formula & space group & functional & result \\
\hline
In5AuRh6 & Cmmm, orthorhombic & r²SCAN & interband part of Im ε(ω) at a photon energy of 3 eV 10; interband part of Im ε(ω) at a photon energy of 5 eV 8.0 \\
W12SiB6 & Im-3, cubic & r²SCAN & interband part of Im ε(ω) at a photon energy of 0.5 eV 114; interband part of Im ε(ω) at a photon energy of 0.75 eV 63; interband part of Im ε(ω) at a photon energy of 1 eV 40; interband part of Im ε(ω) at a photon energy of 1.25 eV 31; interband part of Im ε(ω) at a photon energy of 1.5 eV 30; interband part of Im ε(ω) at a photon energy of 2 eV 25 \\
Pd8NbTi2 & C2/m, monoclinic & r²SCAN & interband part of Im ε(ω) at a photon energy of 3 eV 29; interband part of Im ε(ω) at a photon energy of 5 eV 7.5 \\
Zn4Pt4Ca & P42/nmc, tetragonal & r²SCAN & interband part of Im ε(ω) at a photon energy of 0.5 eV 60; interband part of Im ε(ω) at a photon energy of 0.75 eV 29; interband part of Im ε(ω) at a photon energy of 1 eV 28; interband part of Im ε(ω) at a photon energy of 1.25 eV 28; interband part of Im ε(ω) at a photon energy of 1.5 eV 21; interband part of Im ε(ω) at a photon energy of 2 eV 16 \\
Sr2Mg2Cu & C2/c & r²SCAN & interband part of Im ε(ω) at a photon energy of 3 eV 4.6; interband part of Im ε(ω) at a photon energy of 5 eV 2.1 \\
Mo2LaGe2C & P4/mmm, tetragonal & r²SCAN & interband part of Im ε(ω) at a photon energy of 3 eV 20; interband part of Im ε(ω) at a photon energy of 5 eV 10 \\
PtNiGe2 & Pmc21, orthorhombic & r²SCAN & interband part of Im ε(ω) at a photon energy of 0.5 eV 61; interband part of Im ε(ω) at a photon energy of 0.75 eV 43; interband part of Im ε(ω) at a photon energy of 1 eV 28; interband part of Im ε(ω) at a photon energy of 1.25 eV 24; interband part of Im ε(ω) at a photon energy of 1.5 eV 24; interband part of Im ε(ω) at a photon energy of 2 eV 24 \\
Al2Ga2ScSr & P-3m1, trigonal & r²SCAN & interband part of Im ε(ω) at a photon energy of 0.5 eV 66; interband part of Im ε(ω) at a photon energy of 0.75 eV 34; interband part of Im ε(ω) at a photon energy of 1 eV 26; interband part of Im ε(ω) at a photon energy of 1.25 eV 22; interband part of Im ε(ω) at a photon energy of 1.5 eV 15; interband part of Im ε(ω) at a photon energy of 2 eV 19 \\
Ir2MnCr & P4/mmm, tetragonal & r²SCAN & interband part of Im ε(ω) at a photon energy of 3 eV 31; interband part of Im ε(ω) at a photon energy of 5 eV 7.9 \\
GaPd4Y2Si3 & P-4m2, tetragonal & r²SCAN & interband part of Im ε(ω) at a photon energy of 3 eV 6.2; interband part of Im ε(ω) at a photon energy of 5 eV 7.4 \\
TiSrAsF & P4/nmm, tetragonal & r²SCAN & interband part of Im ε(ω) at a photon energy of 0.5 eV 3.0; interband part of Im ε(ω) at a photon energy of 0.75 eV 4.0; interband part of Im ε(ω) at a photon energy of 1 eV 3.2; interband part of Im ε(ω) at a photon energy of 1.25 eV 2.8; interband part of Im ε(ω) at a photon energy of 1.5 eV 2.7; interband part of Im ε(ω) at a photon energy of 2 eV 6.4 \\
ErCo2Si2 & I4/mmm & r²SCAN & interband part of Im ε(ω) at a photon energy of 0.5 eV 46; interband part of Im ε(ω) at a photon energy of 0.75 eV 47; interband part of Im ε(ω) at a photon energy of 1 eV 29; interband part of Im ε(ω) at a photon energy of 1.25 eV 23; interband part of Im ε(ω) at a photon energy of 1.5 eV 18; interband part of Im ε(ω) at a photon energy of 2 eV 14 \\
LaBa3Te4 & Cmmm, orthorhombic & r2SCAN+rVV10 & interband part of Im ε(ω) at a photon energy of 3 eV 3.7; interband part of Im ε(ω) at a photon energy of 5 eV 7.9 \\
Ru2YSi2 & I4/mmm, tetragonal & r²SCAN & interband part of Im ε(ω) at a photon energy of 3 eV 10; interband part of Im ε(ω) at a photon energy of 5 eV 9.4 \\
Ca4PtAu3 & Pmm2 & r²SCAN & interband part of Im ε(ω) at a photon energy of 3 eV 9.3; interband part of Im ε(ω) at a photon energy of 5 eV 4.7 \\
NiAl & R-3 & r²SCAN & interband part of Im ε(ω) at a photon energy of 3 eV 15; interband part of Im ε(ω) at a photon energy of 5 eV 10 \\
Zn4NbTa & F-43m, cubic & r²SCAN & interband part of Im ε(ω) at a photon energy of 0.5 eV 38; interband part of Im ε(ω) at a photon energy of 0.75 eV 36; interband part of Im ε(ω) at a photon energy of 1 eV 40; interband part of Im ε(ω) at a photon energy of 1.25 eV 47; interband part of Im ε(ω) at a photon energy of 1.5 eV 22; interband part of Im ε(ω) at a photon energy of 2 eV 19 \\
SnScSe3 & Cmc21, orthorhombic & r2SCAN+rVV10 & interband part of Im ε(ω) at a photon energy of 0.5 eV 1.6; interband part of Im ε(ω) at a photon energy of 0.75 eV 4.2; interband part of Im ε(ω) at a photon energy of 1 eV 2.5; interband part of Im ε(ω) at a photon energy of 1.25 eV 1.4; interband part of Im ε(ω) at a photon energy of 1.5 eV 1.1; interband part of Im ε(ω) at a photon energy of 2 eV 6.8 \\
RuFeV4 & P4/mmm, tetragonal & r²SCAN & interband part of Im ε(ω) at a photon energy of 3 eV 27; interband part of Im ε(ω) at a photon energy of 5 eV 9.7 \\
Zn2Rh2Mo & Cmmm, orthorhombic & r²SCAN & interband part of Im ε(ω) at a photon energy of 0.5 eV 57; interband part of Im ε(ω) at a photon energy of 0.75 eV 43; interband part of Im ε(ω) at a photon energy of 1 eV 45; interband part of Im ε(ω) at a photon energy of 1.25 eV 41; interband part of Im ε(ω) at a photon energy of 1.5 eV 45; interband part of Im ε(ω) at a photon energy of 2 eV 39 \\
SrGaGe & Imm2 & r²SCAN & interband part of Im ε(ω) at a photon energy of 3 eV 13; interband part of Im ε(ω) at a photon energy of 5 eV 6.6 \\
Ni3Zr2Si5 & Ibam, orthorhombic & r²SCAN & interband part of Im ε(ω) at a photon energy of 3 eV 17; interband part of Im ε(ω) at a photon energy of 5 eV 12 \\
Sc8CN3S3 & R-3m & r²SCAN & interband part of Im ε(ω) at a photon energy of 3 eV 4.1; interband part of Im ε(ω) at a photon energy of 5 eV 7.3 \\
BiSc3 & I4/mmm, tetragonal & r²SCAN & interband part of Im ε(ω) at a photon energy of 0.5 eV 44; interband part of Im ε(ω) at a photon energy of 0.75 eV 39; interband part of Im ε(ω) at a photon energy of 1 eV 26; interband part of Im ε(ω) at a photon energy of 1.25 eV 19; interband part of Im ε(ω) at a photon energy of 1.5 eV 17; interband part of Im ε(ω) at a photon energy of 2 eV 17 \\
Ni4MnZr & F-43m, cubic & r²SCAN & interband part of Im ε(ω) at a photon energy of 3 eV 15; interband part of Im ε(ω) at a photon energy of 5 eV 9.0 \\
Ga3Pd2RuSc3 & P-62m, hexagonal & r²SCAN & interband part of Im ε(ω) at a photon energy of 0.5 eV 52; interband part of Im ε(ω) at a photon energy of 0.75 eV 44; interband part of Im ε(ω) at a photon energy of 1 eV 37; interband part of Im ε(ω) at a photon energy of 1.25 eV 22; interband part of Im ε(ω) at a photon energy of 1.5 eV 18; interband part of Im ε(ω) at a photon energy of 2 eV 16 \\
AgPtBa4 & P4/mmm, tetragonal & r²SCAN & interband part of Im ε(ω) at a photon energy of 0.5 eV 39; interband part of Im ε(ω) at a photon energy of 0.75 eV 29; interband part of Im ε(ω) at a photon energy of 1 eV 30; interband part of Im ε(ω) at a photon energy of 1.25 eV 23; interband part of Im ε(ω) at a photon energy of 1.5 eV 10; interband part of Im ε(ω) at a photon energy of 2 eV 3.4 \\
Zn8Ni4Zr & I4/mmm, tetragonal & r²SCAN & interband part of Im ε(ω) at a photon energy of 0.5 eV 126; interband part of Im ε(ω) at a photon energy of 0.75 eV 71; interband part of Im ε(ω) at a photon energy of 1 eV 39; interband part of Im ε(ω) at a photon energy of 1.25 eV 25; interband part of Im ε(ω) at a photon energy of 1.5 eV 18; interband part of Im ε(ω) at a photon energy of 2 eV 18 \\
CoTaAs & P-62m, hexagonal & r²SCAN & interband part of Im ε(ω) at a photon energy of 0.5 eV 56; interband part of Im ε(ω) at a photon energy of 0.75 eV 32; interband part of Im ε(ω) at a photon energy of 1 eV 32; interband part of Im ε(ω) at a photon energy of 1.25 eV 31; interband part of Im ε(ω) at a photon energy of 1.5 eV 29; interband part of Im ε(ω) at a photon energy of 2 eV 21 \\
Zr6SiAs2 & P-62m, hexagonal & r²SCAN & interband part of Im ε(ω) at a photon energy of 0.5 eV 32; interband part of Im ε(ω) at a photon energy of 0.75 eV 33; interband part of Im ε(ω) at a photon energy of 1 eV 35; interband part of Im ε(ω) at a photon energy of 1.25 eV 35; interband part of Im ε(ω) at a photon energy of 1.5 eV 38; interband part of Im ε(ω) at a photon energy of 2 eV 29 \\
Ga2Ru3La & P6/mmm, hexagonal & r²SCAN & interband part of Im ε(ω) at a photon energy of 3 eV 12; interband part of Im ε(ω) at a photon energy of 5 eV 8.5 \\
PtBaAs2 & Cm, monoclinic & r2SCAN+rVV10 & interband part of Im ε(ω) at a photon energy of 3 eV 11; interband part of Im ε(ω) at a photon energy of 5 eV 7.6 \\